1. PdAuAgIn in I-4m2, #119: HISS density of states within about 0.2 eV of the Fermi level 0.282 states/eV per atom, mean Fermi velocity 13.04 10⁵ m/s
2. Ta6O in C2/m, #12, -2.4% isotropic strain within the (001) plane: DFT-PBEsol density of states within about 0.2 eV of the Fermi level 0.522 states/eV per atom, energy relative to the unstrained cell 20.58 meV/atom, mean in-plane stress, positive in tension -8.906 GPa
3. MgGa2Si2 in I4/mmm, #139, keeping the MgGa2Al2 lattice: DFT-PBEsol density of states within about 0.2 eV of the Fermi level 0.434 states/eV per atom
4. MgPt2In in P4/mmm, #123: SOGGA density of states within about 0.2 eV of the Fermi level 0.231 states/eV per atom, mean Fermi velocity 10.71 10⁵ m/s, Drude plasma energy (mean over directions) 7.075 eV, Drude plasma energy (in the basal plane) 5.870 eV, Drude plasma energy (along c) 9.015 eV, resistivity times mean free path, ρλ (mean over directions) 11.91 10⁻¹⁶ Ω m²
5. ordered Ti0.5Hf0.5Ga3 in P4/mmm, #123: SOGGA (remark: doubtful) density of states within about 0.2 eV of the Fermi level 0.522 states/eV per atom
6. Zr2WNi in P4/mmm, #123: hybrid DFT (HSE06) density of states within about 0.2 eV of the Fermi level 0.660 states/eV per atom, mean Fermi velocity 4.582 10⁵ m/s
7. CdO in Fm-3m, #225, uniaxial [001] strain of -0.8%: DFT (LDA) density of states within about 0.2 eV of the Fermi level 0.194 states/eV per atom, mean Fermi velocity 2.314 10⁵ m/s, energy relative to the unstrained cell 0.468 meV/atom, uniaxial stress, positive in tension -1.559 GPa
8. Ca2Ni3As in R-3m, #166, keeping the Ca2Rh3As lattice: r²SCAN+rVV10 density of states within about 0.2 eV of the Fermi level 0.617 states/eV per atom
9. LaYAg2 in Fm-3m: MS-B86bl density of states within about 0.2 eV of the Fermi level 0.701 states/eV per atom, mean Fermi velocity 3.929 10⁵ m/s
10. Nb6IrAl in Pm-3, #200, keeping the W6IrAl lattice: DFT (r2SCAN) density of states within about 0.2 eV of the Fermi level 0.788 states/eV per atom
11. orthorhombic MoB, -0.5% isotropic strain within the (010) plane: DFT-PBEsol density of states within about 0.2 eV of the Fermi level 0.446 states/eV per atom, mean Fermi velocity 5.962 10⁵ m/s, energy relative to the unstrained cell 0.944 meV/atom, mean in-plane stress, positive in tension -3.001 GPa
12. LaOsSi3 in I4mm, #107: revTPSS density of states within about 0.2 eV of the Fermi level 0.364 states/eV per atom
13. ZrCo3B in Pm-3m, #221: DFT (r2SCAN) (remark: doubtful: the average over energy may be far from the value at the Fermi level itself, and can even change the other way) density of states within about 0.2 eV of the Fermi level 0.316 states/eV per atom
14. TaIrRhIn in I-4m2, on the lattice of ZrIrRhIn: hybrid DFT (HSE06) density of states within about 0.2 eV of the Fermi level 0.265 states/eV per atom, mean Fermi velocity 3.496 10⁵ m/s
15. Hf6N2O in P-31m, at 5 GPa: DFT (r2SCAN) density of states within about 0.2 eV of the Fermi level 0.625 states/eV per atom
16. V5Mo in P-3m1, #164, +1.2% isotropic strain within the (0001) plane: r²SCAN+D3(BJ)-ATM density of states within about 0.2 eV of the Fermi level 1.333 states/eV per atom, mean in-plane stress, positive in tension 1.139 GPa
17. RuSi in Cmcm, #63, keeping the PtSi lattice: DFT-PBEsol density of states within about 0.2 eV of the Fermi level 0.982 states/eV per atom, mean Fermi velocity 3.817 10⁵ m/s, Drude plasma energy (mean over directions) 5.705 eV, resistivity times mean free path, ρλ (mean over directions) 7.408 10⁻¹⁶ Ω m²
18. A15 V3Rh: WC (remark: doubtful: the average over energy may be far from the value at the Fermi level itself, and can even change the other way) density of states within about 0.2 eV of the Fermi level 0.788 states/eV per atom
19. ScHfNi in P4/nmm, #129, keeping the YHfNi lattice: hybrid DFT (HSE06) density of states within about 0.2 eV of the Fermi level 0.737 states/eV per atom
20. In3Ga in Pm-3m: DFT (r2SCAN) density of states within about 0.2 eV of the Fermi level 0.456 states/eV per atom
21. Ti3RhZn2 in P4mm, #99: DFT-PBEsol density of states within about 0.2 eV of the Fermi level 0.693 states/eV per atom, shear modulus (Hill average) 55.84 GPa, Young's modulus (Hill average) 148.2 GPa, elastic constant C11 176.2 GPa, elastic constant C12 135.4 GPa, elastic constant C13 125.5 GPa
22. YZrPb in P4/nmm: DFT-PBEsol density of states within about 0.2 eV of the Fermi level 0.847 states/eV per atom, shear modulus (Hill average) 33.11 GPa, Young's modulus (Hill average) 86.79 GPa, elastic constant C11 103.1 GPa, elastic constant C12 75.29 GPa, elastic constant C13 44.47 GPa
23. SrPtGe3 in I4mm, #107, +3.6% uniaxial deformation along [001], cell otherwise fixed: WC density of states within about 0.2 eV of the Fermi level 0.335 states/eV per atom, energy relative to the unstrained cell 10.35 meV/atom, uniaxial stress, positive in tension 4.480 GPa
24. Pd4NiAu in P4/mmm, #123: hybrid DFT (HSE06) density of states within about 0.2 eV of the Fermi level 0.381 states/eV per atom, spin polarisation near the Fermi level -30.09 %, largest spin moment on one atom 1.421 μB